Simulation summary

BaTe3O7 (P2_1/c, monoclinic)
functional: perturbation theory (r2SCAN)
electronic dielectric constant supplied to AMSET: 4.1

Lu2UO6 (Immm)
functional: perturbation theory (r2SCAN)
electronic dielectric constant supplied to AMSET: 5.8

Ag2Ga2SeS3 (C2, monoclinic), temperature: 600, bands: hse06, carriers: holes, doping: 19
functional: perturbation theory (r2SCAN)
electronic dielectric constant supplied to AMSET: 6.6

Sr3GeBr2 (C2/m, monoclinic), temperature: 600, bands: hse06, carriers: holes, doping: 19
functional: perturbation theory (r2SCAN)
electronic dielectric constant supplied to AMSET: 7.0

NaMg(SO4)F·2H2O (P21/m)
functional: perturbation theory (r2SCAN)
electronic dielectric constant supplied to AMSET: 2.2

CuGaSnSe4 (I-4, tetragonal)
functional: perturbation theory (r2SCAN)
electronic dielectric constant supplied to AMSET: 9.0

magnesium niobate (MgNb2O6) (Pbcn, orthorhombic)
functional: perturbation theory (r2SCAN)
electronic dielectric constant supplied to AMSET: 4.6

chalcopyrite copper gallium telluride
functional: perturbation theory (r2SCAN)
electronic dielectric constant supplied to AMSET: 11.5

SrZnB2O5 (C2, monoclinic)
functional: perturbation theory (r2SCAN)
electronic dielectric constant supplied to AMSET: 2.9

Ag2CdSiTe4 (I-4, tetragonal), temperature: 600, bands: hse06, carriers: holes, doping: 19
functional: perturbation theory (r2SCAN)
electronic dielectric constant supplied to AMSET: 9.1

Cu2SiSe3 (Cc, monoclinic)
functional: perturbation theory (r2SCAN)
electronic dielectric constant supplied to AMSET: 10.2

aragonite calcium carbonate (Pnma, orthorhombic)
functional: perturbation theory (r2SCAN)
electronic dielectric constant supplied to AMSET: 2.8

Ra3Mo2O9 (R-3c), temperature: 900, bands: hse06, carriers: electrons, doping: 19
functional: perturbation theory (r2SCAN)
electronic dielectric constant supplied to AMSET: 4.1

Li2Tl2GeTe4 (Fmm2)
functional: perturbation theory (r2SCAN)
electronic dielectric constant supplied to AMSET: 10.0

BeIn2O4 (Pnma, orthorhombic)
functional: perturbation theory (r2SCAN)
electronic dielectric constant supplied to AMSET: 3.8

M'-YTaO4 (P2/c)
functional: perturbation theory (r2SCAN)
electronic dielectric constant supplied to AMSET: 4.3

ordered Cs1.5Na0.5S (P2_1/m, monoclinic), temperature: 600, bands: hse06, carriers: electrons, doping: 19
functional: perturbation theory (r2SCAN)
electronic dielectric constant supplied to AMSET: 3.8

Ag2GaBSe4 (I-4)
functional: perturbation theory (r2SCAN)
electronic dielectric constant supplied to AMSET: 8.0

Zn2GeS4 (I-4, tetragonal), temperature: 300, bands: hse06, carriers: electrons, doping: 19
functional: perturbation theory (r2SCAN)
electronic dielectric constant supplied to AMSET: 5.7

Cu2HgSiS4 (Pmn21)
functional: perturbation theory (r2SCAN)
electronic dielectric constant supplied to AMSET: 8.1

AlWO4 (C2/m, monoclinic)
functional: perturbation theory (r2SCAN+U)
electronic dielectric constant supplied to AMSET: 5.3

Cu2Ga2TeSe3 (C2)
functional: perturbation theory (r2SCAN)
electronic dielectric constant supplied to AMSET: 10.1

Cd2Sn2SbP3 (C2, monoclinic)
functional: perturbation theory (r2SCAN)
electronic dielectric constant supplied to AMSET: 12.7

CsCd4P3 (P4/mmm)
functional: perturbation theory (r2SCAN)
electronic dielectric constant supplied to AMSET: 9.2

ordered Sr0.5Ca0.5O2 (C2, monoclinic)
functional: perturbation theory (r2SCAN)
electronic dielectric constant supplied to AMSET: 3.2

CuZn2AlTe4 (I-42m, tetragonal)
functional: perturbation theory (r2SCAN)
electronic dielectric constant supplied to AMSET: 8.2

YVNi2Sn2 (R3m, rhombohedral)
functional: perturbation theory (r2SCAN)
electronic dielectric constant supplied to AMSET: 25.8

Cd3Zn2TeSe4 (Imm2, orthorhombic)
functional: perturbation theory (r2SCAN)
electronic dielectric constant supplied to AMSET: 6.9

AuSbSe (Pca2_1, orthorhombic)
functional: perturbation theory (r2SCAN)
electronic dielectric constant supplied to AMSET: 16.5

tetragonal calcium tungstate
functional: perturbation theory (r2SCAN+U)
electronic dielectric constant supplied to AMSET: 3.6

Zn3TeS2 (Cc, monoclinic)
functional: perturbation theory (r2SCAN)
electronic dielectric constant supplied to AMSET: 6.3

tetrasulfur dinitride (S4N2) (P4_2nm, tetragonal)
functional: perturbation theory (r2SCAN)
electronic dielectric constant supplied to AMSET: 3.7